Calculated properties

- AgAlO2 in P63/mmc, +2.4% biaxial strain in the (11-20) plane, other dimensions held: DFT-PBEsol photon energy at which the absorption coefficient reaches 10 μm⁻¹ 2.877 eV, R at 589 nm 22.02 %, real refractive index (589 nm) 2.768, optical constant k at λ = 589 nm 0.000, real refractive index (193 nm) 0.974, optical constant k at λ = 193 nm 0.663
- MgTl₂SiTeSe₃ in Cm, monoclinic: hybrid DFT (HSE06) photon energy at which the absorption coefficient reaches 10 μm⁻¹ 2.498 eV, R at 589 nm 31.86 %, real refractive index (589 nm) 3.581, optical constant k at λ = 589 nm 0.189, real refractive index (193 nm) 1.719, optical constant k at λ = 193 nm 2.357
- Ca₃N₂ in P6₃/mmc, hexagonal: DFT (LDA) photon energy at which the absorption coefficient reaches 10 μm⁻¹ 2.200 eV, R at 589 nm 24.88 %, real refractive index (589 nm) 2.922, optical constant k at λ = 589 nm 0.420, real refractive index (193 nm) 2.127, optical constant k at λ = 193 nm 1.172
- PbTiGeO₅ in C2/c, monoclinic: TASK photon energy at which the absorption coefficient reaches 10 μm⁻¹ 3.631 eV, R at 589 nm 14.50 %, real refractive index (589 nm) 2.230, optical constant k at λ = 589 nm 0.000, real refractive index (193 nm) 2.196, optical constant k at λ = 193 nm 0.828
- Ga₆TeSe₂S₃ in P3m1, trigonal: r2SCAN+D3(BJ) photon energy at which the absorption coefficient reaches 10 μm⁻¹ 3.115 eV, R at 589 nm 25.02 %, real refractive index (589 nm) 3.000, optical constant k at λ = 589 nm 0.056, real refractive index (193 nm) 1.851, optical constant k at λ = 193 nm 2.345
- Mg₃Al₂P₄ in C2/c, monoclinic, pressure: 6 GPa: mTASK photon energy at which the absorption coefficient reaches 10 μm⁻¹ 4.050 eV, R at 589 nm 21.30 %, real refractive index (589 nm) 2.715, optical constant k at λ = 589 nm 0.000, real refractive index (193 nm) 2.879, optical constant k at λ = 193 nm 2.643
- ZnPtO₃ in Cmmm, orthorhombic: DFT (r2SCAN) photon energy at which the absorption coefficient reaches 10 μm⁻¹ 2.489 eV, R at 589 nm 25.95 %, real refractive index (589 nm) 3.059, optical constant k at λ = 589 nm 0.217, real refractive index (193 nm) 1.906, optical constant k at λ = 193 nm 1.565
- SnPtSe₄ in C2/m, monoclinic: hybrid DFT (HSE06) photon energy at which the absorption coefficient reaches 10 μm⁻¹ 1.829 eV, R at 589 nm 44.41 %, real refractive index (589 nm) 4.651, optical constant k at λ = 589 nm 1.238, real refractive index (193 nm) 2.134, optical constant k at λ = 193 nm 2.094
- monoclinic Y₂O₃: DFT (r2SCAN) photon energy at which the absorption coefficient reaches 10 μm⁻¹ 5.496 eV, R at 589 nm 11.79 %, real refractive index (589 nm) 2.046, optical constant k at λ = 589 nm 0.000, real refractive index (193 nm) 2.645, optical constant k at λ = 193 nm 0.550; vs experiment: refractive index = 1.97 (B, at 589 nm)
- epsilon-FeSi in P2₁3, cubic: mBJ photon energy at which the absorption coefficient reaches 10 μm⁻¹ 0.990 eV, R at 589 nm 51.05 %, real refractive index (589 nm) 4.695, optical constant k at λ = 589 nm 2.436, real refractive index (193 nm) 2.800, optical constant k at λ = 193 nm 2.332
- beta-BeO, +1% (100) biaxial strain: DD-RSH-CAM photon energy at which the absorption coefficient reaches 10 μm⁻¹ 11.72 eV, R at 589 nm 4.881 %, real refractive index (589 nm) 1.567, optical constant k at λ = 589 nm 0.000, real refractive index (193 nm) 1.629, optical constant k at λ = 193 nm 0.000; vs experiment: unstrained BeO (bromellite (wurtzite type), P63mc): refractive index = 1.719 (at 589 nm)
- YAlO₂S in P4mm, tetragonal, (001) biaxial strain, ε_∥ = -3.6%, ε_⊥ = 0: DFT (r2SCAN) photon energy at which the absorption coefficient reaches 10 μm⁻¹ 4.855 eV, R at 589 nm 13.84 %, real refractive index (589 nm) 2.185, optical constant k at λ = 589 nm 0.000, real refractive index (193 nm) 2.822, optical constant k at λ = 193 nm 0.854
- SrMgO₄ in C2, monoclinic, (100) biaxial strain, ε_∥ = +1.5%, ε_⊥ = 0: RS-DDH photon energy at which the absorption coefficient reaches 10 μm⁻¹ 6.559 eV, R at 589 nm 6.328 %, real refractive index (589 nm) 1.672, optical constant k at λ = 589 nm 0.000, real refractive index (193 nm) 2.084, optical constant k at λ = 193 nm 0.030
- reidite (ZrSiO₄) in I4₁/a, tetragonal, pressure: 16 GPa: DD-r2SCANH photon energy at which the absorption coefficient reaches 10 μm⁻¹ 7.330 eV, R at 589 nm 9.779 %, real refractive index (589 nm) 1.910, optical constant k at λ = 589 nm 0.000, real refractive index (193 nm) 2.166, optical constant k at λ = 193 nm 0.000; vs experiment: ZrSiO4 (phase not stated) at ambient pressure: refractive index = 1.94 (average index)
- Co2CrGaO6 in R3, +1.6% biaxial strain in the (0001) plane: hybrid DFT (HSE06) photon energy at which the absorption coefficient reaches 10 μm⁻¹ 3.010 eV, R at 589 nm 29.43 %, real refractive index (589 nm) 3.371, optical constant k at λ = 589 nm 0.000, real refractive index (193 nm) 2.156, optical constant k at λ = 193 nm 1.228
- TiSHI in R3m, rhombohedral: HSE06+D3 photon energy at which the absorption coefficient reaches 10 μm⁻¹ 2.138 eV, R at 589 nm 35.84 %, real refractive index (589 nm) 3.949, optical constant k at λ = 589 nm 0.356, real refractive index (193 nm) 1.555, optical constant k at λ = 193 nm 1.708